Compound & Symmetry & Method & Cell volume per atom [Å^3/atom] \\
\hline
CsCl-type CaPd & Pm-3m & r²SCAN & 21.6 \\